Calculated properties

RhPt2Zn (Cmmm), neutral antisite zinc on the platinum sublattice, 32-atom supercell / PBEsol / DOS near E_F (about ±0.4 eV) 0.732 states/eV per atom
Zr2V3W (R-3m) / r2SCAN-L / DOS near E_F (about ±0.4 eV) 1.441 states/eV per atom
SrMg3Ag2 (P6/mmm), neutral vacancy on the magnesium sublattice, 36-atom supercell / HSE12 / DOS near E_F (about ±0.4 eV) 0.426 states/eV per atom
Zr5TaRu8Ga2 (P2/m) / HSE06 / calculated bandgap energy 0.00 eV
rock-salt strontium oxide (Fm-3m), silicon dopant on an oxygen site, 1 in every 16 substituted / PBEsol / net spin magnetization integrated over the cell 1.999 μB / largest local magnetic moment (spin contribution) 0.468 μB
beta-diniobium carbide (P-31m) / MS1 / DOS near E_F (about ±0.4 eV) 0.451 states/eV per atom
Mg2NiBr6 (C2/m) / TASK / largest local magnetic moment (spin contribution) 1.565 μB
rutile SnO2 (P42/mnm), Pd substituting for Sn, 1 in 8 / GW (G₀W₀@PBEsol) / calculated width of the largest electronic gap close to E_F 2.559 eV / calculated gap between the highest occupied and lowest unoccupied levels 2.559 eV; vs measured: undoped SnO2 (P42/mnm): band gap 3.6 eV (bulk)
CaAuBi2(100) surface (P4/nmm), 11.7 Å thin film / r2SCAN-L / calculated bandgap energy 0.00 eV
LaYRhCu(110) surface (F-43m), 7.4 Å thin film / PBEsol / work function Φ 3.12 eV
Be2SnGeP4 (I-4), Si substituting for Ge, 1 in 4 / HSE06 / calculated width of the largest electronic gap close to E_F 1.695 eV / calculated gap between the highest occupied and lowest unoccupied levels 1.695 eV
NbB2 (P63/mmc) / WC / DOS near E_F (about ±0.4 eV) 0.124 states/eV per atom
ScAlGe(100) surface (C2/m), 8.2 Å thin film / HSE12+SOC / work function Φ 3.17 eV
BaGa5, film, in (10-10) orientation,, thickness ≈ 8 Å, Al substituted for the outermost Ga / PBEsol (remark: doubtful) / DOS near E_F (about ±0.2 eV) 0.307 states/eV per atom
Ba2SrMg2As4 (C2/m) / r2SCAN / avg. distance from Ba to its 6 NNs 3.428 angstrom / avg. distance from Sr to its 6 NNs 3.238 angstrom
Ga2AlAs3 (R3) / HSE06 / calculated width of the largest electronic gap close to E_F 1.513 eV / calculated gap between the highest occupied and lowest unoccupied levels 1.513 eV